Relaxed structures from a DFT study of interstitial Co at the 90° Shockley partial in Si (Fd-3m)

They can include metastable forms and reference structures, such as a clean host or a free molecule. Learned potentials proposed many of the starting structures, and made any amorphous part.

The defect in the dipole's cell (CoSi576, charge -3, net moment 1.2 μB), relaxed in r2SCAN:
577
Lattice="18.8433 -18.9121 -0.0004 21.0148 18.9121 -0.0003 0 0 15.3992" pbc="T T T"
Si 16.447 -12.991 0.048
Si 23.08 -12.989 0.044
Si 18.663 -12.203 0.04
Si 25.254 -12.154 0.035
Si 11.923 -9.85 0.034
Si 18.63 -9.843 -0.002
Si 14.16 -9.05 0.001
Si 9.705 -5.784 0.047
Si 26.257 9.064 0.001
Si 28.494 9.864 0.033
Si 15.156 12.19 0.016
Si 21.753 12.215 0.038
Si 17.336 13.006 0.038
Si 23.968 13.005 0.047
Si 21.002 -16.15 0.1
Si 16.545 -15.352 0.092
Si 7.476 -6.651 0.051
Si 9.698 -3.368 0.067
Si 31.772 -2.871 0.094
Si 5.064 -2.743 0.105
Si 35.346 2.757 0.105
Si 8.65 2.896 0.126
Si 30.716 3.384 0.076
Si 4.337 3.57 0.1
Si 30.709 5.799 0.052
Si 32.94 6.663 0.051
Si 17.232 15.36 0.093
Si 23.866 15.364 0.088
Si 19.41 16.163 0.097
Si 37.932 -0.391 0.188
Si 2.474 0.403 0.188
Si 4.732 -0.388 0.253
Si 35.67 0.4 0.252
Si 9.098 0.616 0.522
Si 31.318 -0.601 0.572
Si 11.366 0.619 1.439
Si 29.044 -0.608 1.451
Si 15.755 -0.404 1.7
Si 24.649 0.415 1.714
Si 26.362 -5.917 1.843
Si 26.42 -3.577 1.806
Si 13.149 -3.478 1.827
Si 19.891 -3.542 1.83
Si 28.636 -2.895 1.791
Si 15.445 -2.746 1.823
Si 22.123 -2.73 1.819
Si 22.399 -0.38 1.765
Si 18.012 0.388 1.761
Si 18.3 2.734 1.818
Si 24.969 2.758 1.826
Si 11.783 2.903 1.786
Si 27.266 3.496 1.834
Si 13.999 3.589 1.804
Si 20.53 3.55 1.829
Si 14.059 5.929 1.842
Si 15.285 -9.842 1.931
Si 21.94 -9.841 1.918
Si 28.519 -9.795 1.864
Si 17.516 -9.056 1.918
Si 24.137 -9.032 1.906
Si 30.733 -6.78 1.858
Si 17.55 -6.695 1.877
Si 24.155 -6.687 1.866
Si 13.08 -5.856 1.881
Si 19.78 -5.899 1.868
Si 20.642 5.907 1.867
Si 27.335 5.873 1.885
Si 16.265 6.7 1.86
Si 22.87 6.707 1.877
Si 9.688 6.799 1.861
Si 16.282 9.047 1.895
Si 22.903 9.069 1.917
Si 11.903 9.814 1.864
Si 18.479 9.855 1.914
Si 25.132 9.857 1.93
Si 17.686 -16.143 2.025
Si 19.885 -15.349 2.018
Si 13.081 -13.019 1.982
Si 19.781 -12.993 1.971
Si 15.309 -12.212 1.969
Si 21.979 -12.196 1.963
Si 10.809 -9.022 1.959
Si 10.825 -6.62 1.96
Si 32.913 -5.972 1.958
Si 6.319 -5.878 1.98
Si 32.843 -3.638 2.015
Si 6.245 -3.506 2.017
Si 34.978 -2.757 2.032
Si 8.467 -2.643 2.027
Si 31.947 2.655 2.038
Si 5.438 2.77 2.035
Si 34.169 3.52 2.02
Si 7.568 3.661 2.039
Si 7.508 5.993 1.967
Si 29.591 6.636 1.965
Si 29.607 9.038 1.961
Si 18.437 12.21 1.957
Si 25.108 12.227 1.966
Si 20.635 13.006 1.967
Si 20.528 15.363 2.013
Si 22.726 16.155 2.022
Si 1.401 -0.397 2.107
Si 39.004 0.408 2.108
Si 34.611 -0.409 2.21
Si 5.805 0.422 2.199
Si 8.086 -0.305 2.383
Si 32.329 0.319 2.429
Si 12.386 -0.306 3.432
Si 28.039 0.319 3.449
Si 25.744 -0.387 3.605
Si 14.678 0.399 3.6
Si 29.643 -3.733 3.743
Si 23.191 -3.522 3.748
Si 25.414 -2.732 3.726
Si 12.027 -2.648 3.744
Si 19.084 -0.406 3.694
Si 21.329 0.414 3.696
Si 15.009 2.742 3.721
Si 28.39 2.663 3.749
Si 17.232 3.533 3.743
Si 10.779 3.753 3.736
Si 18.63 -9.842 3.848
Si 25.222 -9.819 3.836
Si 20.845 -9.046 3.838
Si 27.42 -9.043 3.792
Si 14.192 -6.672 3.811
Si 20.875 -6.687 3.798
Si 27.421 -6.721 3.773
Si 29.641 -6.041 3.773
Si 16.442 -5.905 3.797
Si 23.089 -5.879 3.787
Si 16.547 -3.545 3.754
Si 18.803 -2.753 3.752
Si 21.615 2.762 3.751
Si 23.868 3.558 3.756
Si 17.334 5.889 3.779
Si 23.975 5.919 3.799
Si 10.783 6.059 3.774
Si 13.003 6.737 3.772
Si 19.547 6.697 3.794
Si 26.224 6.689 3.813
Si 13.002 9.059 3.791
Si 19.576 9.055 3.832
Si 15.202 9.829 3.828
Si 21.789 9.856 3.846
Si 16.545 -15.352 3.944
Si 16.448 -12.992 3.9
Si 23.081 -12.989 3.894
Si 18.664 -12.202 3.89
Si 25.254 -12.154 3.885
Si 11.922 -9.849 3.883
Si 14.16 -9.05 3.851
Si 7.475 -6.647 3.901
Si 9.704 -5.782 3.897
Si 9.698 -3.367 3.916
Si 30.721 3.381 3.928
Si 4.338 3.57 3.949
Si 30.712 5.798 3.901
Si 32.94 6.666 3.901
Si 26.256 9.067 3.851
Si 28.492 9.869 3.883
Si 15.168 12.162 3.873
Si 21.752 12.216 3.887
Si 17.339 13.002 3.89
Si 23.968 13.004 3.896
Si 17.236 15.357 3.948
Si 23.868 15.364 3.939
Si 19.413 16.163 3.947
Si 21.004 -16.15 3.95
Si 31.775 -2.877 3.965
Si 5.066 -2.744 3.955
Si 37.935 -0.391 4.043
Si 2.478 0.404 4.035
Si 35.347 2.755 3.959
Si 8.649 2.895 3.976
Si 4.735 -0.389 4.1
Si 35.673 0.397 4.117
Si 31.335 -0.604 4.427
Si 9.097 0.615 4.373
Si 29.06 -0.607 5.305
Si 11.364 0.617 5.289
Si 15.753 -0.402 5.549
Si 22.414 -0.381 5.611
Si 18.007 0.392 5.609
Si 24.674 0.413 5.555
Si 11.782 2.901 5.636
Si 28.519 -9.797 5.714
Si 30.734 -6.781 5.71
Si 17.551 -6.694 5.727
Si 24.158 -6.685 5.717
Si 13.08 -5.855 5.731
Si 19.781 -5.899 5.718
Si 26.365 -5.914 5.695
Si 26.43 -3.574 5.658
Si 13.148 -3.477 5.676
Si 19.891 -3.541 5.68
Si 28.648 -2.891 5.653
Si 15.445 -2.745 5.672
Si 22.124 -2.729 5.67
Si 18.297 2.739 5.667
Si 24.973 2.759 5.672
Si 27.266 3.495 5.678
Si 13.999 3.586 5.654
Si 20.529 3.553 5.679
Si 14.059 5.926 5.692
Si 20.639 5.911 5.717
Si 27.337 5.873 5.731
Si 16.268 6.688 5.71
Si 22.868 6.708 5.728
Si 9.688 6.798 5.71
Si 16.288 9.03 5.744
Si 11.902 9.813 5.714
Si 13.082 -13.017 5.831
Si 19.782 -12.992 5.821
Si 15.31 -12.211 5.819
Si 21.98 -12.195 5.812
Si 15.286 -9.841 5.781
Si 21.941 -9.84 5.768
Si 17.517 -9.056 5.768
Si 10.809 -9.02 5.809
Si 24.138 -9.03 5.756
Si 10.824 -6.618 5.81
Si 32.917 -5.984 5.798
Si 6.318 -5.879 5.832
Si 7.507 5.992 5.817
Si 29.591 6.643 5.809
Si 29.606 9.043 5.807
Si 22.901 9.07 5.767
Si 18.482 9.846 5.761
Si 25.131 9.857 5.781
Si 18.442 12.199 5.804
Si 25.106 12.226 5.817
Si 20.636 13.006 5.817
Si 17.689 -16.144 5.876
Si 19.886 -15.349 5.868
Si 32.859 -3.656 5.868
Si 6.245 -3.507 5.868
Si 34.984 -2.759 5.883
Si 8.467 -2.644 5.878
Si 31.948 2.65 5.89
Si 5.437 2.77 5.885
Si 34.168 3.523 5.871
Si 7.568 3.66 5.888
Si 20.527 15.363 5.867
Si 22.726 16.155 5.872
Si 1.407 -0.397 5.953
Si 5.802 0.421 6.05
Si 39.015 0.407 5.958
Si 34.611 -0.413 6.074
Si 8.084 -0.307 6.234
Si 32.331 0.313 6.301
Si 12.385 -0.307 7.283
Si 28.05 0.327 7.301
Si 19.086 -0.402 7.538
Si 25.754 -0.385 7.457
Si 14.677 0.398 7.451
Si 21.332 0.415 7.539
Si 27.422 -9.041 7.641
Si 20.877 -6.686 7.647
Si 27.429 -6.717 7.622
Si 29.646 -6.022 7.62
Si 16.443 -5.904 7.647
Si 23.091 -5.878 7.637
Si 29.684 -3.71 7.602
Si 16.547 -3.544 7.603
Si 23.194 -3.521 7.597
Si 18.802 -2.75 7.6
Si 25.418 -2.729 7.574
Si 12.027 -2.648 7.594
Si 15.009 2.741 7.572
Si 28.387 2.671 7.594
Si 21.617 2.762 7.6
Si 17.231 3.532 7.596
Si 23.873 3.557 7.604
Si 10.778 3.75 7.586
Si 17.334 5.888 7.635
Si 23.976 5.918 7.647
Si 10.781 6.056 7.624
Si 13.002 6.733 7.622
Si 19.546 6.699 7.647
Si 12.999 9.054 7.64
Si 16.451 -12.988 7.749
Si 23.081 -12.989 7.743
Si 18.666 -12.2 7.74
Si 25.254 -12.154 7.735
Si 11.923 -9.847 7.732
Si 18.632 -9.84 7.698
Si 25.223 -9.818 7.686
Si 14.16 -9.049 7.701
Si 20.847 -9.044 7.688
Si 14.192 -6.671 7.66
Si 9.704 -5.783 7.747
Si 30.71 5.809 7.742
Si 26.226 6.685 7.662
Si 32.941 6.669 7.749
Si 19.574 9.057 7.686
Si 26.257 9.064 7.701
Si 15.205 9.808 7.674
Si 21.788 9.856 7.697
Si 28.493 9.865 7.733
Si 15.182 12.137 7.701
Si 21.751 12.215 7.738
Si 17.347 12.994 7.733
Si 23.966 13.004 7.747
Si 21.003 -16.15 7.801
Si 16.548 -15.347 7.792
Si 7.475 -6.65 7.752
Si 9.697 -3.368 7.767
Si 31.834 -2.9 7.819
Si 5.064 -2.745 7.806
Si 35.354 2.759 7.802
Si 8.648 2.893 7.826
Si 30.709 3.4 7.764
Si 4.337 3.57 7.8
Si 17.23 15.341 7.796
Si 23.866 15.364 7.791
Si 19.405 16.162 7.797
Si 37.941 -0.392 7.888
Si 2.475 0.403 7.887
Si 4.732 -0.389 7.952
Si 35.69 0.406 7.963
Si 9.096 0.614 8.223
Si 31.348 -0.597 8.312
Si 11.364 0.617 9.14
Si 29.083 -0.594 9.154
Si 15.754 -0.403 9.398
Si 24.665 0.413 9.401
Si 26.368 -5.91 9.541
Si 26.436 -3.571 9.504
Si 13.148 -3.477 9.527
Si 19.891 -3.54 9.528
Si 28.651 -2.88 9.492
Si 15.445 -2.745 9.522
Si 22.123 -2.728 9.517
Si 22.409 -0.38 9.457
Si 18.011 0.391 9.459
Si 18.299 2.738 9.517
Si 24.973 2.756 9.524
Si 11.782 2.901 9.486
Si 27.271 3.49 9.532
Si 13.998 3.587 9.505
Si 20.53 3.552 9.529
Si 14.059 5.927 9.543
Si 15.286 -9.842 9.63
Si 21.943 -9.84 9.617
Si 28.508 -9.809 9.564
Si 17.516 -9.055 9.618
Si 24.139 -9.029 9.606
Si 30.704 -6.811 9.558
Si 17.55 -6.694 9.576
Si 24.161 -6.684 9.566
Si 13.08 -5.856 9.581
Si 19.781 -5.898 9.567
Co 32.831 -1.721 9.626
Si 20.64 5.91 9.567
Si 27.338 5.869 9.583
Si 16.267 6.694 9.565
Si 22.87 6.707 9.577
Si 9.682 6.788 9.561
Si 16.286 9.037 9.605
Si 22.902 9.069 9.617
Si 11.891 9.788 9.566
Si 18.48 9.852 9.616
Si 25.132 9.856 9.63
Si 17.686 -16.143 9.726
Si 19.884 -15.349 9.719
Si 13.082 -13.023 9.676
Si 19.782 -12.992 9.671
Si 15.308 -12.212 9.667
Si 21.98 -12.195 9.662
Si 10.809 -9.022 9.659
Si 10.825 -6.62 9.66
Si 32.92 -6.141 9.665
Si 6.318 -5.879 9.682
Si 32.876 -3.874 9.674
Si 6.245 -3.507 9.718
Si 34.968 -2.782 9.712
Si 8.466 -2.644 9.728
Si 31.935 2.651 9.711
Si 5.435 2.767 9.735
Si 34.161 3.514 9.709
Si 7.565 3.656 9.739
Si 7.503 5.987 9.667
Si 29.593 6.635 9.661
Si 29.607 9.037 9.66
Si 18.437 12.207 9.66
Si 25.106 12.226 9.667
Si 20.634 13.006 9.669
Si 20.523 15.362 9.715
Si 22.722 16.155 9.723
Si 1.401 -0.397 9.807
Si 39.007 0.408 9.809
Si 34.598 -0.411 9.891
Si 5.8 0.42 9.9
Si 8.083 -0.307 10.084
Si 32.261 0.392 10.294
Si 12.386 -0.307 11.133
Si 28.029 0.315 11.145
Si 25.739 -0.389 11.302
Si 14.679 0.398 11.3
Si 29.711 -3.69 11.425
Si 23.192 -3.524 11.445
Si 18.803 -2.752 11.45
Si 25.414 -2.733 11.42
Si 12.027 -2.648 11.444
Si 19.087 -0.404 11.39
Si 21.333 0.414 11.389
Si 15.009 2.741 11.422
Si 28.393 2.658 11.449
Si 21.617 2.762 11.45
Si 17.232 3.532 11.446
Si 10.778 3.75 11.437
Si 18.63 -9.843 11.547
Si 25.227 -9.813 11.536
Si 20.844 -9.046 11.537
Si 27.426 -9.031 11.491
Si 14.192 -6.672 11.51
Si 20.875 -6.688 11.496
Si 27.435 -6.705 11.47
Si 29.655 -6.006 11.472
Si 16.442 -5.905 11.497
Si 23.088 -5.88 11.485
Si 16.547 -3.545 11.452
Si 23.872 3.556 11.454
Si 17.334 5.888 11.486
Si 23.976 5.917 11.497
Si 10.781 6.056 11.475
Si 13.002 6.732 11.474
Si 19.547 6.698 11.497
Si 26.227 6.685 11.511
Si 13.001 9.052 11.494
Si 19.574 9.056 11.536
Si 15.207 9.806 11.547
Si 21.788 9.855 11.547
Si 16.535 -15.354 11.641
Si 16.447 -12.993 11.597
Si 23.082 -12.987 11.594
Si 18.662 -12.203 11.589
Si 25.256 -12.15 11.585
Si 11.923 -9.851 11.582
Si 14.16 -9.05 11.55
Si 7.476 -6.65 11.601
Si 9.704 -5.783 11.597
Si 9.698 -3.368 11.617
Si 31.821 -2.72 11.572
Si 35.338 2.745 11.647
Si 30.722 3.378 11.615
Si 4.338 3.571 11.65
Si 30.714 5.794 11.597
Si 32.943 6.663 11.597
Si 26.257 9.064 11.551
Si 28.494 9.864 11.584
Si 15.182 12.133 11.612
Si 21.751 12.215 11.588
Si 17.34 13.005 11.594
Si 23.967 13.004 11.597
Si 17.212 15.358 11.634
Si 23.866 15.364 11.639
Si 19.395 16.159 11.645
Si 21.003 -16.149 11.651
Si 5.064 -2.745 11.656
Si 37.927 -0.396 11.737
Si 2.474 0.404 11.738
Si 8.649 2.893 11.676
Si 4.731 -0.389 11.803
Si 35.661 0.387 11.79
Si 9.096 0.614 12.073
Si 31.206 -0.515 12.196
Si 11.364 0.616 12.99
Si 28.973 -0.597 13.053
Si 15.755 -0.403 13.248
Si 26.428 -3.582 13.349
Si 28.642 -2.897 13.329
Si 22.407 -0.382 13.309
Si 18.011 0.39 13.308
Si 24.663 0.412 13.251
Si 11.782 2.901 13.336
Si 28.52 -9.792 13.413
Si 30.735 -6.775 13.403
Si 17.55 -6.694 13.426
Si 24.155 -6.689 13.414
Si 13.08 -5.856 13.431
Si 19.781 -5.899 13.417
Si 26.36 -5.919 13.391
Si 13.149 -3.478 13.376
Si 19.891 -3.542 13.378
Si 15.445 -2.745 13.372
Si 22.123 -2.73 13.366
Si 18.299 2.737 13.367
Si 24.974 2.756 13.373
Si 27.269 3.491 13.378
Si 13.999 3.585 13.355
Si 20.53 3.552 13.379
Si 14.059 5.925 13.395
Si 20.64 5.91 13.417
Si 27.338 5.869 13.432
Si 16.269 6.686 13.421
Si 22.87 6.707 13.427
Si 9.688 6.801 13.41
Si 11.904 9.818 13.413
Si 13.084 -13.018 13.53
Si 19.78 -12.994 13.52
Si 15.309 -12.21 13.517
Si 21.978 -12.197 13.512
Si 15.286 -9.841 13.48
Si 21.94 -9.842 13.467
Si 17.516 -9.056 13.467
Si 10.81 -9.024 13.508
Si 24.136 -9.032 13.455
Si 10.825 -6.62 13.51
Si 6.319 -5.88 13.531
Si 32.902 -5.937 13.496
Si 32.826 -3.59 13.511
Si 7.508 5.994 13.516
Si 29.594 6.632 13.51
Si 16.289 9.028 13.465
Si 29.608 9.036 13.509
Si 22.902 9.069 13.467
Si 18.48 9.85 13.468
Si 25.132 9.856 13.48
Si 18.438 12.205 13.509
Si 25.107 12.226 13.516
Si 20.635 13.005 13.519
Si 17.684 -16.144 13.571
Si 19.882 -15.35 13.567
Si 6.245 -3.507 13.568
Si 34.974 -2.754 13.579
Si 8.467 -2.644 13.577
Si 31.949 2.665 13.588
Si 5.438 2.771 13.585
Si 34.17 3.523 13.564
Si 7.568 3.662 13.588
Si 20.522 15.361 13.56
Si 22.721 16.155 13.571
Si 1.4 -0.397 13.657
Si 34.598 -0.409 13.748
Si 5.802 0.422 13.75
Si 39.004 0.407 13.653
Si 8.084 -0.307 13.934
Si 32.325 0.341 14.003
Si 12.387 -0.308 14.983
Si 27.988 0.329 15.023
Si 19.086 -0.404 15.239
Si 25.713 -0.388 15.168
Si 14.679 0.397 15.15
Si 21.332 0.413 15.24
Si 27.42 -9.043 15.341
Si 20.874 -6.688 15.347
Si 27.42 -6.721 15.321
Si 29.64 -6.04 15.32
Si 16.443 -5.905 15.346
Si 23.088 -5.881 15.335
Si 29.641 -3.733 15.285
Si 16.547 -3.545 15.303
Si 23.191 -3.524 15.295
Si 18.803 -2.752 15.3
Si 25.413 -2.735 15.269
Si 12.027 -2.649 15.294
Si 15.01 2.74 15.272
Si 28.383 2.668 15.303
Si 21.617 2.761 15.3
Si 17.233 3.528 15.297
Si 23.872 3.556 15.303
Si 10.779 3.755 15.286
Si 17.336 5.882 15.338
Si 23.977 5.917 15.347
Si 10.783 6.062 15.323
Si 13.003 6.74 15.321
Si 19.547 6.697 15.347
Si 13.002 9.063 15.339
Si 25.222 -9.819 15.385
Si 20.844 -9.046 15.387
Si 14.192 -6.672 15.36
Si 26.226 6.686 15.361
Si 19.576 9.056 15.386
Si 15.196 9.848 15.377
Si 21.789 9.855 15.397
